Calculated properties

the reaction Ru(cymene)(tmm)* → Ru(cyclo[C(CH(CH3)2)CHCHC(CH2)CHCH])(tmm)* + H* on Ru(0001) precovered with 7.5 CO per nm², 1.59 nm² cell, cymene: p-cymene, tmm: trimethylenemethane; rev-vdW-DF2; r(C···H) of the scissile bond in the transition structure 1.51 Å; imaginary frequency of the transition state (magnitude, rigid slab) 854 cm^-1; Bader charge on the adsorbate in the transition state (net) 0.31 e; ZPVE correction to the forward barrier height -0.13 eV
reaction Rh(acac)(CO)2* → Rh(CH3C(O)CHC(CH2)O)(CO)2* + H* on Rh(211) precovered with 11.2 H per nm², 1.78 nm² cell, acac: acetylacetonate; rev-vdW-DF2 (remark: the barrier may be too high, as the path starts above the reactants' lowest state); r(C···H) of the scissile bond in the transition structure 1.47 Å; imaginary frequency of the transition state (magnitude, rigid slab) 874 cm^-1; Bader charge on the adsorbate in the transition state (net) -0.55 e; ZPVE correction to the forward barrier height -0.16 eV
reaction Ir(C2H4)2(acac)* + O* → Ir(CH3C(O)CHC(CH2)O)(C2H4)2* + OH* on Ir(100), acac: acetylacetonate; rev-vdW-DF2; r(C···H) of the scissile bond in the transition structure 1.54 Å; forming H-O bond distance at the TS 1.10 Å; imaginary frequency of the transition state (magnitude, rigid slab) 309 cm^-1; Bader charge on the adsorbate in the transition state (net) -0.95 e; ZPVE correction to the forward barrier height -0.10 eV